Simulation summary

| formula | symmetry | system | method | remark | result |
|---|---|---|---|---|---|
| single gas-phase pair of neutral N and Ba atoms | - | lowest electronic state found, the interaction energy over the bare nuclei's repulsion | scalar-relativistic r2SCAN | not checked against measurements | screening function (1.1 Å apart) 0.00736; screening function (1.2 Å apart) 0.00450; screening function (1.3 Å apart) 0.00255; screening function (1.4 Å apart) 0.00124; screening function (1.5 Å apart) 0.000366; screening function (1.6 Å apart) -0.000218 |
| monoclinic hafnium oxide | P2<sub>1</sub>/c | point defect F<sub>O</sub>, charge 0, spin 1/2, on the O site with 3 Hf at a mean 2.08 Å, about C1 symmetry, nucleus: Hf with 6 O at 2.07 to 2.27 Å and 1 F at 2.21 Å, with the most spin | DD-PBE0 on HSE06 geometries | - | net spin on the atom (in its Voronoi cell) 0.278 electrons |
| beta-gallium oxide | - | point defect Mg<sub>Ga</sub>, on the Ga site with 6 O neighbours at a mean 2.00 Å, net spin 1 μB at charge 0 and 0 μB at charge -1 | DD-r2SCAN | the host also self-traps holes; this level is far from its measurements; such values missed their lab check | vertical emission energy if radiative (hole capture at charge -1) 0.40 eV; vertical photoionization energy (hole release from charge 0) 3.07 eV |
| polar orthorhombic (Pca21) Hf0.5Zr0.5O2 with Si on 6.25% of the cation sites | - | (111) film at -2% biaxial strain, one quasi-random Hf15Zr15Si2O64 cell | HSE06 on r2SCAN+rVV10 geometries | not checked against measurements | calculated band gap (counting any defect levels) 5.72 eV |
| gaseous MgBr(NH2) | - | name: amidobromomagnesium | ωB97M-V//ωB97X-D3(BJ) | - | Mg 3s share of the extra electron's orbital in the relaxed anion 59 %; Br 4p share of the extra electron's orbital in the relaxed anion 6 %; share of the extra electron's orbital in the relaxed anion that lies outside the free atoms' occupied shells 27 %; root-mean-square radius of the extra electron's orbital in the relaxed anion 2.5 Å |
| the gas-phase dissociation CFBrI2⁺ (rearranged) → CBrI2 + F⁺ | - | - | ωB97M-V//ωB97X-D3(BJ) | not checked against measurements | dissociation energy at 0 K 12.47 eV |
| cubic boron arsenide | - | point defect Mg<sub>i</sub>, charge +2 | r²SCAN | - | on-site force constant of Mg (in any direction) 16.0 eV/Å² |
| dissociation of aqueous [SnF<sub>2</sub>(H<sub>2</sub>O)] into H⁺ and [SnF<sub>2</sub>(OH)]⁻ | - | - | PBE0-D3(BJ)/SMD//B3LYP-D4 with no outer waters and a literature proton hydration energy | the same calculation in ωB97M-V/SMD missed its lab check; the method's mean absolute error on like measurements is 4.1 log units | pKa at 25 °C 6.6 |